First-principles data

## a-Si₃N₄ with 4.3 NH₂/nm² and 4.3 NH/nm², reaction N-H* + PCl3 → N-PCl2* + HCl, 1.16 nm² cell
ωB97M-V//r2SCAN+rVV10 results
remark: r2SCAN+rVV10 missed its lab check on barriers; its edge-sharing tetrahedra may be unusually reactive; one patch of a glass that a learned potential made; the slab has a lower form
ETS − E(separated reactants): -0.31 eV